DFT results

| Crystal | Symmetry | Case | Theory | Remark | Result |
|---|---|---|---|---|---|
| NpO2 | Fm-3m | (110) surface plane, 5.6 Å thick | PBEsol+U | - | largest single-site spin moment (m_max) 3.139 Bohr magnetons |
| CrCu2S4 | - | Au on the Cu site in a sheet, sublattice concentration 1/8 | DFT-PBEsol | - | VBM depth below vacuum 5.28 eV |
| MgLiH3 | R-3 | - | WC | doubtful: it includes the strain energy of another functional's geometry | ΔHf -0.28 eV atom⁻¹ |
| Nb3Ge2 | P4/mbm | (100) surface plane, 6.8 Å thick | HSE03 | - | electron work function 4.24 eV |
| Fe2GdB2 | I4/mmm | (100) surface plane, 5.4 Å thick | PBEsol+SOC | - | electronic DOS in a window of about ±0.2 eV centered on the Fermi energy 0.764 states/eV per atom; largest single-site spin moment (m_max) 6.717 Bohr magnetons; largest single-atom μ_orb (magnitude) 0.062 Bohr magnetons |
| MnNiSTe | R3m | sheet, 2 layers | r²SCAN+rVV10 | doubtful | computed E_gap 0.00 eV |
| AgYSe2 | P-3m1 | - | DFT-PBEsol | - | electron effective mass m* 0.42 m_0 |
| Ru10CrV | P1 | - | MACE-MPA-0 (machine-learned potential) | - | Voigt–Reuss–Hill shear modulus 157.4 GPa; Hill-averaged Young's modulus 403.8 GPa; highest zone-center phonon frequency of the computed cell 227.8 1/cm; energy of mixing ΔE_mix (reference states: CrRu5 and VRu5, both in space group Cm) -5.102 meV per atom; Hill-averaged Poisson ratio 0.283; longitudinal wave velocity of the polycrystalline aggregate 6.813 km/s |
| Sn3SiS4Te4 | P1 | - | rev-vdW-DF2 | - | atomic volume 31.2 Å³/atom |
| SnAuNi2 | I4/mmm | Pb on the Sn site, sublattice concentration 1/8 | vdW-DF-C09 | doubtful: it includes the strain energy of another functional's geometry | substitutional energy 1.06 eV |
| SnC6Si | I-4 | - | vdW-DF3-opt1 | - | computed E_gap 1.54 eV |
| Sr2Pt4Al3Si | C222 | Cd substituting for Al (4-fold site), 1 in 9 | DFT-PBEsol | - | cell parameter a 5.917 Å; b-axis length 6.590 Å; c 9.845 Å; avg. dopant–NN distance (4 neighbors) 2.656 Å; relative change in volume per atom 0.843 % |
| Ni2BaGe | R-3m | - | SG4 | - | electronic DOS in a window of about ±0.4 eV centered on the Fermi energy 0.716 states/eV per atom |
| LaScLu2S6 | Pmn21 | - | PET-OMAD-S (machine-learned potential) | - | Voigt–Reuss–Hill shear modulus 25.42 GPa; Hill-averaged Young's modulus 66.91 GPa; highest zone-center phonon frequency of the computed cell 322.5 1/cm; energy of mixing ΔE_mix (reference states: LaLuS3 and ScLuS3, both in space group Pnma) -0.853 meV per atom; Hill-averaged Poisson ratio 0.316; longitudinal wave velocity of the polycrystalline aggregate 4.169 km/s |
| In2Ga4P3As3 | P1 | Cd substituting for In (next to 2 As and 2 P), 1 in 4 | hybrid DFT (HSE06) | - | computed max. energy gap near EF 0.688 eV; computed energy gap between occupied and unoccupied states 0.000 eV |
| ZrS2 | P6_3mc | Cl on the S site (site 1 of 2), sublattice concentration 1/16 | PBE0 | - | computed energy gap between occupied and unoccupied states 0.000 eV |